First-principles data

amorphous multicomponent oxide with In, Ga and Zn cations in a mole ratio of 1:1:4, 48 Zn atoms, pristine, quenched model 3 by r²SCAN with semicore states (remark: such values missed their lab check; a learned potential made the glass) → overall mean magnitude of the ⁶⁷Zn NMR quadrupolar coupling C_Q 18.8 MHz, average magnitude of C_Q(⁶⁷Zn) for the 40 Zn atoms bonded to 4 O 19.1 MHz, average magnitude of C_Q(⁶⁷Zn) for the 7 Zn atoms bonded to 5 O 17.7 MHz
amorphous multicomponent oxide with In, Ga and Zn cations in a mole ratio of 3:1:1, 14 Zn atoms, pristine, quenched model 2 by r²SCAN with semicore states (remark: such values missed their lab check; a learned potential made the glass) → overall mean magnitude of the ⁶⁷Zn NMR quadrupolar coupling C_Q 20.9 MHz, average magnitude of C_Q(⁶⁷Zn) for the 9 Zn atoms bonded to 4 O 20.9 MHz, average magnitude of C_Q(⁶⁷Zn) for the 5 Zn atoms bonded to 5 O 21.0 MHz
non-crystalline In-Zn oxide of metal composition In:Zn = 1:1, 36 Zn atoms, pristine, quenched model 1 by LAK on r²SCAN geometries (remark: such values missed their lab check; a learned potential made the glass) → overall mean magnitude of the ⁶⁷Zn NMR quadrupolar coupling C_Q 23.0 MHz, average magnitude of C_Q(⁶⁷Zn) for the 33 Zn atoms bonded to 4 O 22.9 MHz, average magnitude of C_Q(⁶⁷Zn) for the 3 Zn atoms bonded to 5 O 23.5 MHz
amorphous multicomponent oxide with In, Ga and Zn cations in a mole ratio of 5:1:3, 24 Zn atoms, pristine, quenched model 2 by HSE06 on r²SCAN geometries (remark: such values missed their lab check; a learned potential made the glass) → overall mean magnitude of the ⁶⁷Zn NMR quadrupolar coupling C_Q 21.7 MHz, average magnitude of C_Q(⁶⁷Zn) for the 17 Zn atoms bonded to 4 O 24.4 MHz, average magnitude of C_Q(⁶⁷Zn) for the 7 Zn atoms bonded to 5 O 15.2 MHz
low-density amorphous InGaZnO$_4$ (5.24 g/cm³), 24 Zn atoms, pristine, quenched model 7 by LAK on r²SCAN geometries (remark: such values missed their lab check; a learned potential made the glass) → overall mean magnitude of the ⁶⁷Zn NMR quadrupolar coupling C_Q 23.5 MHz, average magnitude of C_Q(⁶⁷Zn) for the 23 Zn atoms bonded to 4 O 24.1 MHz
amorphous multicomponent oxide with In, Ga and Zn cations in a mole ratio of 2:2:1, free of defects by LAK on r²SCAN geometries (remark: such values missed their lab check; a learned potential made the glass) → mean size of the quadrupole coupling C_Q of ⁶⁷Zn (highest of 8 quenched samples) 25.0 MHz, scatter (1σ) of the mean size of the quadrupole coupling C_Q of ⁶⁷Zn (over 8 quenched samples) 2.4 MHz, mean size of the quadrupole coupling C_Q of ⁷¹Ga (mean over 8 quenched samples) 16.2 MHz, mean size of the quadrupole coupling C_Q of ⁷¹Ga (lowest of 8 quenched samples) 15.0 MHz, mean size of the quadrupole coupling C_Q of ⁷¹Ga (highest of 8 quenched samples) 17.1 MHz, scatter (1σ) of the mean size of the quadrupole coupling C_Q of ⁷¹Ga (over 8 quenched samples) 0.7 MHz
amorphous multicomponent oxide with In, Ga and Zn cations in a mole ratio of 4:1:1, free of defects by LAK on r²SCAN geometries (remark: such values missed their lab check; a learned potential made the glass) → mean size of the quadrupole coupling C_Q of ⁶⁷Zn (highest of 4 quenched samples) 31.0 MHz, scatter (1σ) of the mean size of the quadrupole coupling C_Q of ⁶⁷Zn (over 4 quenched samples) 4.3 MHz, mean size of the quadrupole coupling C_Q of ⁷¹Ga (mean over 4 quenched samples) 15.9 MHz, mean size of the quadrupole coupling C_Q of ⁷¹Ga (lowest of 4 quenched samples) 13.6 MHz, mean size of the quadrupole coupling C_Q of ⁷¹Ga (highest of 4 quenched samples) 17.6 MHz, scatter (1σ) of the mean size of the quadrupole coupling C_Q of ⁷¹Ga (over 4 quenched samples) 1.6 MHz
amorphous multicomponent oxide with In, Ga and Zn cations in a mole ratio of 1:3:2, 24 Zn atoms, pristine, quenched model 2 by LAK on r²SCAN geometries (remark: such values missed their lab check; a learned potential made the glass) → overall mean magnitude of the ⁶⁷Zn NMR quadrupolar coupling C_Q 22.6 MHz, average magnitude of C_Q(⁶⁷Zn) for the 19 Zn atoms bonded to 4 O 23.1 MHz, average magnitude of C_Q(⁶⁷Zn) for the 4 Zn atoms bonded to 5 O 23.2 MHz